Formula, Space group, Case, Theory, Remark, Result
Ag2CuInS4, Aem2, -, PBEsol+DMFT, -, largest lasting moment of a d shell in the paramagnet 0.028 μB; largest instantaneous moment of a d shell 0.436 μB; mass enhancement of the quasiparticles 1.006
Ba6SnO8, Fm-3m, -, rigid-ion Morse (force field), -, volume 20.9 Å³ per atom
MnNi2Al, Cmmm, in the unit cell of MnPt2Al, GGA-PBEsol, -, density of states within about 0.2 eV of the Fermi level 0.535 states/eV per atom; mean Fermi velocity 4.163 10⁵ m/s; spin polarisation near the Fermi level 2.41 %; largest spin moment on one atom 3.643 μB
CuFeCoSnGe, Pmma, spins parallel, r²SCAN, doubtful, volume 14.3 Å³ per atom